Simulation summary

TiRuNi2Si8 (Cmmm), at 12 GPa by DFT (PBEsol) → electronic density of states near the Fermi level (within about 0.4 eV) 0.288 states/eV per atom
Cu₂SSe (#166) by DFT (LDA) → electronic density of states near the Fermi level (within about 0.4 eV) 0.498 states/eV per atom
TiPt₆Si₆ (#191), pressure: 10 GPa by DFT (PBEsol) → electronic density of states near the Fermi level (within about 0.4 eV) 0.521 states/eV per atom, electron spin polarization in an energy window around E_F 3.13 %
Hf₃TiNb₂N₆ (#12), uniaxially strained by +3% along [001] by DFT (PBEsol) → electronic density of states near the Fermi level (within about 0.4 eV) 0.363 states/eV per atom
NbVO4 (I41md) by DFT (PBE) → electronic density of states near the Fermi level (within about 0.4 eV) 0.393 states/eV per atom, electron spin polarization in an energy window around E_F 80.20 %, highest spin magnetic moment among all atomic sites 1.619 μ_B
VNbMo₂O₁₀ (#99), [001], [100] shear strain component = +1.2% by DFT (PBE) → electronic density of states near the Fermi level (within about 0.4 eV) 0.250 states/eV per atom, electron spin polarization in an energy window around E_F -10.10 %, highest spin magnetic moment among all atomic sites 0.545 μ_B, strain energy 0.147 meV per atom, tangential stress 0.240 GPa
Zr4Nb2CN5 (Pm), -1% biaxial strain in the (100) plane by DFT (PBEsol) → electronic density of states near the Fermi level (within about 0.4 eV) 0.335 states/eV per atom, strain energy 3.938 meV per atom, mean in-plane normal stress in the tension-positive convention -5.358 GPa
MoWCo₄ (#187) by rSCAN (remark: doubtful: the average over energy may be far from the value at the Fermi level itself, and can even change the other way) → electronic density of states near the Fermi level (within about 0.4 eV) 1.406 states/eV per atom
BaFeO3 (Pm-3m), no spin by DFT (r2SCAN) (remark: doubtful) → electronic density of states near the Fermi level (within about 0.4 eV) 1.083 states/eV per atom
filled skutterudite LaFe₄P₁₂ by RPBE (remark: doubtful) → electronic density of states near the Fermi level (within about 0.4 eV) 0.289 states/eV per atom
RuIr₃O₈ (#148) by DFT (PBE) (remark: doubtful) → electronic density of states near the Fermi level (within about 0.4 eV) 0.607 states/eV per atom
Ti₃Nb₃Al₂C₄ (#164), +1% (0001) biaxial strain by DFT (PBEsol) → electronic density of states near the Fermi level (within about 0.4 eV) 0.318 states/eV per atom, strain energy 3.165 meV per atom, mean in-plane normal stress in the tension-positive convention 4.089 GPa